| Formula | Space group | System | Method | Remark | Calculated electronic band gap [eV] | lab value |
|---|---|---|---|---|---|---|
| MgZnSe2 | Pmn21 | - | DFT-r2SCAN | - | 2.01 | - |
| O₂Y | #12 | on the lattice of LuO2 | MS0 | - | 4.80 | - |
| Cs₂GaI₄Na | #10 | - | HSE03 | - | 3.54 | - |
| Au₂HgS₂Se₂Si | #42 | on the lattice of Ag2HgSiS2Se2 | mTASK | - | 0.32 | - |
| B-O₅V₂ | #15 | - | GW (G0W0 from HSE06) | - | 2.85 | O5V2 (Pmmn): band gap = 2.23 eV |
| CuH₆IrK₂ | #164 | +0.5% biaxial strain in the (0001) plane | evGW0@PBEsol | - | 3.73 | - |
| IrRuSc₂ | #123 | - | PBEsol+DMFT | - | 0.00 | - |
| InGaSe3 | Cc | - | GW (G0W0 from r²SCAN) | - | 2.03 | - |
| RaCd2Bi2 | P-3m1 | - | HISS | - | 0.00 | - |
| Mo₁₀NbTa | #12 | - | r²SCAN+SOC | - | 0.00 | - |
| C₈PbSi₇ | #216 | - | HSE12 | - | 2.55 | - |
| Hg₂MgSe₆Zn₃ | #156 | - | optB88-vdW | doubtful: the gap is so narrow that the bands may be crossed or inverted | 0.03 | - |